First-principles data

ordered Hf₀.₅Ti₀.₅N (110) in #123, 8.7 Å film | LDA | surface energy γ 1.79 J m⁻²
monoclinic caustic soda (010), 10.1 Å film | PBEsol | surface energy γ 0.41 J m⁻²
LiGaO₂ (lithium metagallate) in #123, (110) facet, 6.4 Å film | r²SCAN (remark: doubtful: it includes the strain energy of another functional's geometry) | surface energy γ 0.72 J m⁻²
NbBSi₂ (112̄0) in #160, 7.8 Å film | PBEsol | surface energy γ 1.78 J m⁻²
rock salt titanium(IV) carbide (110) in #225, 6.1 Å film | PBEsol | surface energy γ 3.87 J m⁻² [experimental value: TiC (Fm-3m): mean surface energy = 1.19 J/m² (polycrystal)]
fcc copper (001), 3.6 Å film | PET-OMAD-S (machine-learned potential) | surface energy γ 1.90 J m⁻² [experimental value: Cu (Fm-3m): mean surface energy = 1.67 J/m² (solid-vapour, used for boundary data at 1065 C)]
InGa2Sb2Bi in P3m1, (11-20) surface, 6.7 Å film | PBE (remark: doubtful: it includes the strain energy of another functional's geometry) | surface energy γ 0.38 J m⁻²
GeTiO₄ (100) in #65, 9.7 Å film | PET-OMAD-S (machine-learned potential) | surface energy γ 0.76 J m⁻²
Hf3CN2 in Immm, (001) surface, 4.8 Å film | LDA (remark: doubtful: it includes the strain energy of another functional's geometry) | surface energy γ 3.36 J m⁻²
TaWN2 in Imm2, (100) surface, 5.8 Å film | PBE | surface energy γ 2.29 J m⁻²
K2NiF4-type Sr₂CrO₄ (001), 18.8 Å film | PBE (remark: doubtful: it includes the strain energy of another functional's geometry) | surface energy γ 0.62 J m⁻²
α-TiPt (100), 6.9 Å film | PBE | surface energy γ 1.82 J m⁻²
MgSc₂Ga₂ intermetallic in #127, (100) facet, 3.6 Å film | r2SCAN+rVV10 (remark: doubtful: it includes the strain energy of another functional's geometry) | surface energy γ 1.65 J m⁻²
orthorhombic Bi2Se3 in Pnma, (100) surface, 11.7 Å film | optB86b-vdW (remark: doubtful: it includes the strain energy of another functional's geometry) | surface energy γ 0.26 J m⁻²
C54-titanium disilicide (001), 12.7 Å film | PET-MAD-S 1.6 (machine-learned potential) | surface energy γ 1.94 J m⁻²
Cd3ZnSe2Te2 in Cm, (010) surface, 6.6 Å film | rSCAN (remark: doubtful: it includes the strain energy of another functional's geometry) | surface energy γ 0.30 J m⁻²
ZnIn₂ intermetallic in #140, (101) facet, 8.4 Å film | PBEsol | surface energy γ 0.58 J m⁻²
TiMo₂ intermetallic in #69, (001) facet, 6.6 Å film | r²SCAN (remark: doubtful: it includes the strain energy of another functional's geometry) | surface energy γ 2.84 J m⁻²
HfNbO₄ (hafnium niobium oxide) in #88, (001) facet, 7.8 Å film | r²SCAN | surface energy γ 1.22 J m⁻²
MgCd₂Te₃ (magnesium cadmium telluride) in #44, (010) facet, 13.7 Å film | r2SCAN+rVV10 (remark: doubtful: it includes the strain energy of another functional's geometry) | surface energy γ 0.37 J m⁻²
TiSi (titanium monosilicide) in #65, (010) facet, 6.3 Å film | LDA (remark: doubtful: it includes the strain energy of another functional's geometry) | surface energy γ 1.44 J m⁻²
PtCuAl₄ intermetallic in #67, (110) facet, 6.6 Å film | PET-MAD-S 1.6 (machine-learned potential) | surface energy γ 1.30 J m⁻²
YLuO₃ (yttrium lutetium oxide) in #164, (112̄0) facet, 7.2 Å film | PBE | surface energy γ 1.39 J m⁻²
HgZnO2 in P3m1, (11-20) surface, 3.4 Å film | PET-OMAD-S (machine-learned potential) | surface energy γ 0.34 J m⁻²
NbMnP (niobium manganese phosphide) in #62, (010) facet, 7.2 Å film | CHGNet 0.3.0 (machine-learned potential) | surface energy γ 1.17 J m⁻²
VCoSi (vanadium cobalt silicide) in #62, (100) facet, 11.9 Å film | PBE | surface energy γ 3.10 J m⁻²
fluorite cadmium difluoride (111), 19.0 Å film | PBE | surface energy γ 0.32 J m⁻²
LiC6 in P6/mmm, (10-10) surface, 7.5 Å film | PET-OMat-S (machine-learned potential) | surface energy γ 3.79 J m⁻²
TiCrH in Amm2, (110) surface, 5.0 Å film | PBE (remark: doubtful: it includes the strain energy of another functional's geometry) | surface energy γ 1.86 J m⁻²
ordered AlP₀.₂₅As₀.₅Sb₀.₂₅ (112̄0) in #160, 6.1 Å film | AM05 (remark: doubtful: it includes the strain energy of another functional's geometry) | surface energy γ 0.75 J m⁻²
MnBi in P63/mmc, (10-10) surface, 7.3 Å film | PBEsol | surface energy γ 0.82 J m⁻²
thortveitite-type cadmium diarsenate (110) in #12, 10.9 Å film | MACE-MPA-0 (machine-learned potential) | surface energy γ 0.35 J m⁻²